DFT results

With HSE06, we obtain for F on O's site next to Hf on Al's site in θ-Al2O3 (C2/m) (charge -1, spin 1/2, on the O site with 3 Al at a mean 1.83 Å and the Al site with 6 O at a mean 1.93 Å, about C1 symmetry, nucleus: Al with 3 O at 1.80 to 1.89 Å, 2.8 Å from the atom with the most spin) (remark: the isotropic part lacks core polarization) an isotropic ²⁷Al hyperfine coupling a of 12.8 MHz and an axial ²⁷Al hyperfine coupling b (A∥ = a + 2b) of 11.9 MHz.
Calculations on a substitutional Y impurity at the Al site paired with a substitutional Ga impurity at the Al site in 2H-aluminum nitride (charge +1, spin 1/2, about C1 symmetry, nucleus: Al with 4 N at 1.85 to 1.90 Å, 5.23 Å from the atom with the most spin) with DD-PBE0 on HSE06 geometries (remark: the isotropic part lacks core polarization) yield an isotropic ²⁷Al hyperfine coupling a of 4.34 MHz and an axial ²⁷Al hyperfine coupling b (A∥ = a + 2b) of -0.17 MHz.